Within HISS, a tin atom occupying a bismuth lattice site (Sn_Bi) (site 3 of 4) in bismuth monobromide (BiBr) (P-1) (1 of 16 replaced) (remark: doubtful: the moment doesn't fit the electron count, so bands are partly filled on this k-mesh) is found to have a calculated E_gap (HOMO-LUMO) of 0.000 eV, a total magnetic moment per cell of 0.500 μ_B and a largest single-site spin moment (m_max) of 0.170 μ_B.
Within PBE0, a neutral Al vacancy in BaAl2Se2Te2 (Cccm) (28-atom cell) is found to have a calculated E_gap (HOMO-LUMO) of 1.558 eV, a total magnetic moment per cell of 1 μ_B and a largest single-site spin moment (m_max) of 0.293 μ_B.